Crystal; Space group; Functional; Remark; ΔHf [eV per atom]
InAlPAs; R3m; AM05; doubtful: it includes the strain energy of another functional's geometry; -0.31
In₃GaAs₄; R3m; PET-OMat-S (machine-learned potential); -; -0.24
KBiHf₂O₆; P4/mmm; MACE-MPA-0 (machine-learned potential); -; -2.77
Mn₃FeNi₄; Cmmm; LDA; doubtful: it includes the strain energy of another functional's geometry; 0.22
BaCaZrTiO6; F-43m; PBEsol; -; -3.25
GaAl₂N₃; P3m1; r²SCAN; -; -1.30
SiGe; P6₃/mmc; PBEsol; -; 0.27
Pd2NiSn; Pmmn; SevenNet-0 (machine-learned potential); -; -0.38